DFT results

Calculations on Heusler Rh2MnSn (Fm-3m) with r²SCAN yield a density of 10.31 g/cm³, a cohesive energy of 4.94 eV/atom and a states at Fermi level of 0.29 per eV per atom.
With r²SCAN, we obtain for Ca₂FeCrO₄ (No. 139) a density of 4.31 g/cm³ and a cohesive energy of 5.39 eV/atom.
With r²SCAN, we obtain for NiZrSe2 (P3m1) a density of 6.54 g/cm³, an energy above competing phases of 76 meV/atom, a cohesive energy of 4.96 eV/atom and a states at Fermi level of 0.03 per eV per atom.
Calculations on Tl₂CdF₄ (No. 139) with r²SCAN+rVV10 yield a density of 7.93 g/cm³, an energy above competing phases of 23 meV/atom and a cohesive energy of 3.51 eV/atom.
With r²SCAN, we obtain for argentic oxide (No. 223) a density of 7.91 g/cm³, an energy above competing phases of 37 meV/atom, a cohesive energy of 2.97 eV/atom and a states at Fermi level of 0.66 per eV per atom. As measured, AgO (P21/c) has a density of 7.5 g/cm³ (298 K).
Calculations on Dy4N2Se3 (C2/m) with r²SCAN yield a density of 7.40 g/cm³ and an energy above competing phases of -23 meV/atom.
Calculations on CsPd2P2 (Cmcm) with r²SCAN yield a density of 5.41 g/cm³, an energy above competing phases of -31 meV/atom, a cohesive energy of 3.74 eV/atom and a states at Fermi level of 0.27 per eV per atom.
With r²SCAN, we obtain for Fe7RhH (I-4m2) a density of 8.25 g/cm³, a cohesive energy of 4.54 eV/atom and a states at Fermi level of 0.355 per eV per atom.
Calculations on Mn₂F₅ (No. 7) with r²SCAN+U+rVV10 yield a density of 4.08 g/cm³. Measurements on Mn2F5 (phase not stated) find a density of 3.93 g/cm³ (powder, X-ray density from the cell, X-ray diffraction).
With r²SCAN, we obtain for Rb₂Pd₃Se₄ (No. 69) a density of 5.41 g/cm³, an energy above competing phases of -67 meV/atom and a cohesive energy of 3.49 eV/atom.
With r²SCAN+rVV10, we obtain for Zn₈(ClO₄)(NO₃)₁₅ (No. 146) a density of 3.10 g/cm³, an energy above competing phases of 21 meV/atom and a cohesive energy of 3.70 eV/atom.
Calculations on Hf₃NiPd₂Al₃ (No. 189) with r²SCAN yield a density of 9.82 g/cm³, a cohesive energy of 5.48 eV/atom and a states at Fermi level of 0.247 per eV per atom.
With r²SCAN, we obtain for Ti₂MnFeCo₄ (No. 166) a density of 7.37 g/cm³, an energy above competing phases of 3 meV/atom, a cohesive energy of 4.87 eV/atom and a states at Fermi level of 0.36 per eV per atom.
With r²SCAN+U+rVV10, we obtain for Fr₂MnF₅ (No. 5) a density of 6.37 g/cm³ and an energy above competing phases of 9 meV/atom.
Calculations on PNH₂Br₃ (No. 1) with r²SCAN yield a density of 2.90 g/cm³, an energy above competing phases of 195 meV/atom and a cohesive energy of 2.70 eV/atom.
With r²SCAN+U, we obtain for barium monoferrite (No. 5) a density of 4.66 g/cm³. In experiments on BaFe2O4 (hexagonal, P63/mmc), the density is 4.78 g/cm³ (298 K, X-ray).